Computed values

compound	system	theory	remark	¹⁷O quadrupole coupling constant (C_Q) [MHz]
amorphous InGaZnO4 (cooled at 270 K/ps)	O atom (bonded to 2 In and 2 Zn; 3.48 Å from the defect) at interstitial H (charge -1; as a hydroxyl; nearest metals Zn at 2.5 Å, In at 2.5 Å, In at 2.7 Å, Zn at 2.7 Å and Zn at 2.8 Å)	HSE06 on r²SCAN geometries	such values missed their lab check; a learned potential made the glass; the structure isn't a minimum in HSE06; it may ionize in a larger cell; metals trap two of the electrons, and in HSE06 such forms are almost never as stable as charge +1; includes a lasting rearrangement of the glass	-2.29
amorphous In-Ga-Zn oxide (In:Ga:Zn = 3:1:2)	O atom (bonded to 1 In and 3 Zn; 3.17 Å from the defect) at an O vacancy holding two H (charge 0; as two H on metals; the missing O was bonded to 2 In and 1 Ga; nearest metals In at 1.8 Å, Ga at 2.1 Å, In at 2.4 Å, Ga at 3.1 Å and Zn at 3.4 Å)	HSE06 on r²SCAN geometries	such values missed their lab check; a learned potential made the glass; includes a lasting rearrangement of the glass	2.90
a-In–Ga–Zn–O with cation ratio In:Ga:Zn = 2:1:1	O atom (bonded to 1 Ga and 2 Zn; 3.24 Å from the defect) at an O vacancy holding one H (charge +1; as H on metal; the missing O was bonded to 1 In, 1 Ga and 1 Zn; nearest metals Ga at 1.8 Å, In at 2.3 Å, Zn at 2.6 Å, Ga at 3.3 Å and Zn at 3.5 Å)	LAK on r²SCAN geometries	such values missed their lab check; a learned potential made the glass	4.08
a-In–Ga–Zn–O with cation ratio In:Ga:Zn = 1:3:2	O atom (bonded to 1 In, 1 Ga and 2 Zn; 2.56 Å from the defect) at interstitial H (charge -1; as H on metal; nearest metals Zn at 1.6 Å, Ga at 2.2 Å, Zn at 2.7 Å, Ga at 2.9 Å and In at 3.0 Å)	LAK on r²SCAN geometries	such values missed their lab check; a learned potential made the glass; usually not the lowest form at this charge; the sign means little, as η is near 1	-2.43